HSE06-D3(BJ)//r2SCAN+rVV10 predicts that the reaction N-H* + HfCl4 → N-HfCl3* + HCl at a full inhibitor layer of butanethiol (bound by BuSH + NH2* → C4H9S* + NH3; 3.8 per nm²), less one molecule per cell, on aminated m-HfO2(001) with 3.8 bridging NH2/nm² and 3.8 bridging OH/nm² (1.06 nm² cell) (remark: not checked against measurements; the slab has a lower form) has a reaction energy including product desorption, relative to the separated reactants of -0.48 eV.